First-principles data

With HSE06 without dispersion (on r²SCAN+rVV10's structures), we obtain for rhombohedral Mo<sub>2</sub>Sb<sub>2</sub>O<sub>11</sub> (R32) (scheme: MBD-FI, parts: layers) an exfoliation energy in HSE06 without a dispersion term of 2.4 meV/Å².